compound  symmetry  system  method  remark  result  lab value
CrFe2  P-3m1  (10-10) surface  r²SCAN  -  E_vac − E_F 4.34 eV  -
OsSbS  Pbca  elements: metals  r²SCAN+rVV10  -  energy cost of the most favourable interchange of two atoms of different species 5.50 eV  -
mercuric chromate  I4_1/amd  -  r²SCAN+U  -  E_f -1.20 eV per atom  -
Cs3Pa3As2P4  P-3m1  -  r²SCAN  -  atomic volume 31.8 Å³ per atom  -
YCoAl  Pnma  -  GGA-PBEsol  -  shear modulus 38 GPa; Young modulus 102 GPa  -
YCu3S3  Pnma  -  r²SCAN  -  E_f -0.95 eV per atom  -
strontium pyrotantalate  Cmcm  -  r²SCAN  -  electronic part of the relative permittivity at the r²SCAN level 4.13  -
lanthanum tantalum selenide LaTa3Se6  P6_3/mcm  -  HSE  -  calculated direct gap E_g^dir 1.08 eV; calculated band-gap energy (incl. SOC) 0.62 eV  -
ordered NaIn0.5Ga0.5Te2  I-42m  (301) surface  r²SCAN+rVV10  -  γ_surf 0.37 J/m²  -
yttrium nickel silicide Y2NiSi3  Fmmm  -  r²SCAN  -  atomic volume 18.5 Å³ per atom  -
La3PrSi4O5N6  P213  -  r²SCAN  -  atomic volume 14.3 Å³ per atom  -
ordered MgSe0.5S0.5  R-3m  -  r²SCAN+rVV10  -  atomic volume 18.9 Å³ per atom  -
intermetallic LaNi4Ru  Cmmm  -  r²SCAN  -  net spin moment 0.53 Bohr magnetons per atom  -
thortveitite-type indium germanate  C2/m  -  HSE  -  calculated E_g 3.86 eV  band gap 4.43 eV
intermetallic MoPt  Pmma  (011) surface  r²SCAN  -  E_vac − E_F 4.80 eV  -
Bi3SbS6  Pm  -  r²SCAN  -  E_f -0.37 eV per atom  -
cubic antiperovskite Sr3SbN  -  hydrogen interstitial defect  a hydrogen-like model (on r²SCAN+rVV10's band mass)  a hydrogen-like estimate  donor ionization energy 0.01 eV; ionisation energy of the defect's deepest level with respect to the closer band edge 0.01 eV  -
calcium silver copper fluoride Ca7Ag24CuF48  Cm  -  r²SCAN  -  atomic volume 15.7 Å³ per atom  -
Zr3Mo4Ge2Si2  Immm  -  r²SCAN  -  shear modulus 93 GPa; Young modulus 238 GPa  -
tantalum hemicarbide  P6_3mc  (10-10) surface  r²SCAN  -  γ_surf 2.89 J/m²  -
radium actinium sulfide RaAcS2  R-3m  -  GGA-PBEsol  -  calculated density 7.07 g/cm³; decomposition energy ΔE_d (compound minus competing phases) 12 meV atom⁻¹; N(E_F) 0.38 per eV per atom  -
Ca2As  I4/mmm  interstitial H  the study of a defect (r²SCAN+rVV10, against HSE06's band edges)  -  mid-gap defect formation energy in the most favourable chemical-potential limit 0.12 eV  -
intermetallic BaSc5Ru4  P4/nmm  -  r²SCAN  -  atomic volume 23.4 Å³ per atom  -
sodium niobium telluride NaNbTe2  P2_1/m  -  r²SCAN+rVV10  -  atomic volume 25.1 Å³ per atom  -